Computed values

P4̄2₁c Pd₄Se(100) on top of R3̄c InF₃(011̄2) by r²SCAN+rVV10 (remark: this method failed a lab check: work of separation) → interface separation energy 1.01 J m-2